DFT results

formula & space group & system & method & offset of the first spectral maximum above the first inflection [eV] \\
\hline
Y3CuO6 & P-1 & element: O, hole: whole & r²SCAN & 0.4 \\
(XeF2)(N2O4) & P-1 & - & r²SCAN & 0.5 \\
cubic Gd$_3$AlO & Pm-3m & - & r²SCAN & 0.6 \\
triclinic Li$_2$Mn$_3$P$_9$O$_{28}$ & P-1 & - & r²SCAN & 0.7 \\
beta-CrPO$_4$ & Cmcm & - & r²SCAN & 0.9 \\
triclinic CuNbO$_3$F & P-1 & - & r²SCAN & 0.6 \\
monoclinic Cu$_3$(SeO$_3$)$_2$F$_2$ & C2/m & - & r²SCAN & 1.9 \\
monoclinic KCu$_2$H$_3$P$_2$O$_8$F$_2$ & C2/m & - & r²SCAN & 0.4 \\